First-principles data

crystal	symmetry	system	method	remark	result
rhombohedral Rb$_2$AgCrCl$_6$	R$\bar{3}$	Se on the Cl site (SeCl), 1-in-18 replacement	DFT-r2SCAN	doubtful	calculated largest energy gap near the Fermi level 0.526 eV; calculated HOMO-LUMO energy gap ΔE$_{HL}$ 0.526 eV
rhombohedral LuGaB$_2$O$_6$	R$\bar{3}$	N on the O site (NO), N doping level: 16.7%	DFT-HSE06	-	calculated largest energy gap near the Fermi level 2.814 eV; calculated HOMO-LUMO energy gap ΔE$_{HL}$ 2.814 eV; total spin moment per cell 1 μ_B; highest spin magnetic moment among all atomic sites 0.507 μ_B
RuO2	Pa-3	P substituting for O, 1 in 32	MACE-MPA-0 (machine-learned potential)	-	energy of substitution 1.87 eV
orthorhombic Cu$_2$SnS$_3$(100) surface	Cmc2$_1$	17.0 Å thick film	MS1	-	CBM depth below vacuum 4.59 eV
rhombohedral Sc$_2$Te$_3$	R$\bar{3}$c	-	PET-OMat-S+D3(BJ) (machine-learned potential)	-	ΔH$_f$ -1.19 eV atom⁻¹
orthorhombic ordered Sn$_{0.375}$Si$_{0.125}$Ge$_{0.5}$	Amm2	neutral Ge-on-Sn antisite defect (GeSn) (next to 2 Ge and 2 Sn), 32-atom cell, chemical potentials of the pure elements	r2SCAN+D3(BJ)	-	defect formation enthalpy ΔH$_f$ -0.24 eV
tetragonal Ti$_3$Ta$_2$NbRu$_6$	I4mm	neutral Ta-on-Ti antisite defect (TaTi) (site 2 of 3), 24-atom cell, chemical potentials of the pure elements	DFT-HSE06	doubtful: it includes the strain energy of another functional's geometry	defect formation enthalpy ΔH$_f$ 1.29 eV
trigonal Zr$_5$Si$_3$	P$\bar{3}$1m	Sb on the Si site (SbSi), 1-in-18 replacement	DFT-HSE06	-	energy of substitution 0.37 eV
monoclinic In$_2$GaPAs$_2$	Pm	neutral P-on-As antisite defect (PAs) (site 1 of 4), 24-atom cell, chemical potentials of the pure elements	DFT-HSE06	doubtful: it includes the strain energy of another functional's geometry	defect formation enthalpy ΔH$_f$ 0.03 eV
rhombohedral SrZn$_3$Sb$_3$	R$\bar{3}$	-	mBEEF	doubtful	N(E) within ~0.4 eV of E$_F$ 0.370 states/eV per atom
monoclinic ordered HgAl$_{0.5}$Ga$_{1.5}$Se$_2$Te$_2$	C2	-	DFT-r2SCAN	-	electron effective mass 0.15 m_e
RhPCl$_2$	-	Te on the P site (TeP) in a sheet, 1-in-9 replacement	DFT-r2SCAN	-	a-axis lattice constant 3.510 Å; z$_{max}$ − z$_{min}$ of the atomic positions 5.619 Å; average bond length at the dopant site (4 nearest neighbors) 2.553 Å; relative variation of the area per atom 1.576 %
K3CuC4N4	R3c	neutral N vacancy (site 1 of 2), 24-atom cell, from the pure elements	DFT-r2SCAN	-	defect formation enthalpy ΔH$_f$ 5.59 eV
ZrNi2Si	-	(10-10) film, about 10 Å thick (on the ordered crystal's own axes), with Pd for the outermost Ni	DFT-HSE06	-	work function Φ 3.61 eV
Hf2Ga2Al	Fdd2	(100) surface, 9.3 Å film	HSE03	doubtful: it includes the strain energy of another functional's geometry	surface energy per unit area 1.75 J m⁻²
cubic Y$_2$CoZn	Fm$\bar{3}$m	-	SG4	-	N(E) within ~0.4 eV of E$_F$ 0.734 states/eV per atom